When a neutral Ca-site vacancy (next to 2 Se and 4 Te) in tetragonal ordered CaSe₀.₅Te₀.₅ [P4/mmm] (32-atom cell) is calculated with DFT-r2SCAN, the calculated largest gap near EF is 2.256 eV and the calculated E_LUMO − E_HOMO is 0.000 eV.
We ran DFT-r2SCAN on a neutral native Al interstitial in rhombohedral ordered Ga₀.₄Al₀.₆ [R3̄m] (65-atom cell) and found that its DOS near EF (about ±0.4 eV) is 0.340 states/eV per atom.